## V_As–O complex near the interface of Al2O3 with As-terminated GaAs(001), 0.7 Å into the GaAs from interface 1, the upper As-terminated (001) face of GaAs against Al2O3
HSE results
remark: one site in one model; a metastable level; this method missed its lab check
E(0/-1) − E_V, with E_V of GaAs: 0.29 eV